Computed values

At the PBEsol level, the Fe-Ni-Al compound FeNi4Al (space group No. 12) shows a minimum distance between any two atoms of 2.446 Å.
At the LDA level, the (001) face of tin sulfide (SnS) (space group No. 129) (d_slab = 5.7 Å) shows a calculated bandgap energy of 1.23 eV. Measurements on bulk SnS (phase not stated) find a band gap of 1.11 eV (single crystal, 77 K, indirect, infrared transmission).
According to sX-LDA, In2Sb4Te9 (space group No. 8) (remark: doubtful: the gap is so narrow that the bands may be inverted) has an electron effective mass of 0.20 mₑ.
According to r2SCAN, the Sr-Rh-Au-Ga compound SrRhAuGa2 (space group No. 67) has an average DOS within approximately ±0.4 eV of the Fermi level of 0.375 states/eV per atom.
At the HSE06 level, Te_Se^0 in GeSeTe (space group No. 5) (relative to the pure elements, supercell of 36 atoms) (remark: doubtful: it includes the strain energy of another functional's geometry) shows an E_f of 0.51 eV.
At the r2SCAN level, the (001) face of Zr-Ta-Mo compound ZrTa5Mo6 (space group No. 71) (d_slab = 20.4 Å) shows a nearest-neighbor distance averaged over all atoms of 2.757 Å, a film thickness (nucleus to nucleus) of 18.29 Å and a minimum distance between any two atoms of 2.700 Å.
According to sX-LDA, a sheet of Ga3In3STe5 (remark: doubtful) has an EA of 4.17 eV.
According to HSE06, the (100) surface of Sc3AsTe (space group P21/m) (19.2 Å film) has an electron work function of 2.76 eV.
At the HSE06 level, a (110) film of Ti-Fe-Pd compound Ti3Fe2Pd (thickness: approx. 8 Å, indexing: ordered cell, substitution: Mn for outermost Fe) shows a calculated bandgap energy of 0.00 eV.
According to HSE06, cesium magnesium cadmium arsenide (CsMg3CdAs3) (space group No. 25) has a calculated widest gap in the density of states around E_F of 1.724 eV and a calculated HOMO-LUMO energy gap ΔE_HL of 1.724 eV.
According to r2SCAN, a (100)-oriented ordered ZnS0.4Se0.2Te0.4 surface (space group No. 119) (d_slab = 8.1 Å) has an ionization energy of 5.39 eV.
According to PBEsol, a (100)-oriented ordered AlP0.4As0.6 surface (space group No. 5) (d_slab = 13.3 Å) has an E_surf of 1.50 J/m2.